DFT results

Ta4C2PS (P-6m2, hexagonal); DFT (r2SCAN); width of hyperbolic range 0.00 eV; mean interband ε2 from 800 to 2500 nm 46
Ba3Ag4Ge2 (C2/m, monoclinic); DFT (r2SCAN); width of hyperbolic range 0.00 eV; mean interband ε2 from 800 to 2500 nm 25
NbW5Mo6 (Immm, orthorhombic); DFT (r2SCAN); width of hyperbolic range 0.00 eV; mean interband ε2 from 800 to 2500 nm 31
Ca5Au5Zn2 (C2/m, monoclinic); DFT (r2SCAN); width of hyperbolic range 0.00 eV; mean interband ε2 from 800 to 2500 nm 38
ZrRu2 (P6_3/mmc, hexagonal); DFT (r2SCAN); width of hyperbolic range 0.00 eV; mean interband ε2 from 800 to 2500 nm 71
TaMo6 (C2/m, monoclinic); DFT (r2SCAN); width of hyperbolic range 0.00 eV; mean interband ε2 from 800 to 2500 nm 29
NiCu (P-6m2, hexagonal); DFT (r2SCAN); width of hyperbolic range 0.00 eV; mean interband ε2 from 800 to 2500 nm 37
Ta5W4Zn (P4/mmm, tetragonal); DFT (r2SCAN); width of hyperbolic range 0.00 eV; mean interband ε2 from 800 to 2500 nm 45
BaCaGa2Al2 (P-3m1, trigonal); DFT (r2SCAN); width of hyperbolic range 0.00 eV; mean interband ε2 from 800 to 2500 nm 22
Ca3Pt2Zn4 (C2/m, monoclinic); DFT (r2SCAN); width of hyperbolic range 0.00 eV; mean interband ε2 from 800 to 2500 nm 35
ScPSe3 (R-3); r2SCAN+rVV10; width of hyperbolic range 0.19 eV; mean interband ε2 from 800 to 2500 nm 14
Sc3Zn2In3 (P-62m, hexagonal); DFT (r2SCAN); width of hyperbolic range 0.00 eV; mean interband ε2 from 800 to 2500 nm 33
Sc6PtAl5 (Cmmm); DFT (r2SCAN); width of hyperbolic range 0.00 eV; mean interband ε2 from 800 to 2500 nm 37
Ni7GaGe2 (I4/mmm); DFT (r2SCAN); width of hyperbolic range 0.00 eV; mean interband ε2 from 800 to 2500 nm 53
Ca2Ni3Ge2 (Pmma, orthorhombic); DFT (r2SCAN); width of hyperbolic range 0.00 eV; mean interband ε2 from 800 to 2500 nm 30
Y6GeSe3S2 (C2/m); DFT (r2SCAN); width of hyperbolic range 0.00 eV; mean interband ε2 from 800 to 2500 nm 10
KAu3In4 (P4/mmm, tetragonal); DFT (r2SCAN); width of hyperbolic range 0.00 eV; mean interband ε2 from 800 to 2500 nm 38
Ba3In2Sn7 (R-3m, rhombohedral); DFT (r2SCAN); width of hyperbolic range 0.00 eV; mean interband ε2 from 800 to 2500 nm 74
Sc3GaS2 (Immm, orthorhombic); DFT (r2SCAN); width of hyperbolic range 0.00 eV; mean interband ε2 from 800 to 2500 nm 24
AuZn2Ga (P2_1/m, monoclinic); DFT (r2SCAN); width of hyperbolic range 0.00 eV; mean interband ε2 from 800 to 2500 nm 47
La2Rh3PtIn2 (P3m1, trigonal); DFT (r2SCAN); width of hyperbolic range 0.00 eV; mean interband ε2 from 800 to 2500 nm 40
LaNi2Al2 (Fddd, orthorhombic); DFT (r2SCAN); width of hyperbolic range 0.00 eV; mean interband ε2 from 800 to 2500 nm 39
Y5ZnSe4 (I4/m, tetragonal); DFT (r2SCAN); width of hyperbolic range 0.00 eV; mean interband ε2 from 800 to 2500 nm 24
BaPt2Sn (Pmmn, orthorhombic); DFT (r2SCAN); width of hyperbolic range 0.59 eV; mean interband ε2 from 800 to 2500 nm 31